Formula; System; Theory; Remark; Result
α-cristobalite SiO₂(101) with an F coverage of 4.9 nm⁻²; ligand transfer F* + SiBr(CH3)3 → Br* + SiF(CH3)3, which hands Br to a top Si atom (originally bonded to 3 O and 1 F), 1.63 nm² cell; ωB97M-V//r2SCAN+rVV10 with a CCSD(T) cluster correction; r2SCAN+rVV10 missed its lab check on barriers; "activation barrier relative to the adsorbed state 2.07 eV; apparent activation barrier relative to the separated reactants 1.62 eV; backward barrier from the adsorbed product state 1.76 eV; overall barrier including desorption (largest rise from any state to a later one) 2.07 eV"
(2×1) dimer reconstruction of silicon (100) bearing one chemisorbed hydrogen atom on each dimer atom; reaction Si-H* + Ta(NMe2)5 → Si-NMe2* + TaH(NMe2)4 (ligand's swap with surface hydrogen), 1.18 nm² cell; r2SCAN+rVV10; not checked against measurements; "energy barrier relative to the adsorbed reactants 1.27 eV; transition state energy ETS referenced to the non-interacting reactants 0.47 eV; backward activation energy from the adsorbed product complex 0.31 eV; overall energy barrier including desorption (largest rise from any state to a subsequent one) 1.27 eV"
β-Si₃N₄(0001) with respective NH₂ and NH surface densities of 6.0 and 6.0 nm⁻²; "reaction N-Zr(C5H5)(NMe2)2* + NH3 + NH3 → N-Zr(C5H5)(NH2)(NMe2)* + HNMe2 + NH3 (co-reactant's ligand exchange; following N-H* + ZrCp(NMe2)3 → N-Zr(C5H5)(NMe2)2* + HNMe2; the grafted Zr is bonded to one NH of the surface), 1.50 nm² cell"; HSE06-D3(BJ)//r2SCAN+rVV10 with a ωB97M-V cluster correction; r2SCAN+rVV10 missed its lab check on barriers; "energy barrier relative to the adsorbed reactants 0.89 eV; transition state energy ETS referenced to the non-interacting reactants 0.22 eV; backward activation energy from the adsorbed product complex 0.61 eV; overall energy barrier including desorption (largest rise from any state to a subsequent one) 0.89 eV"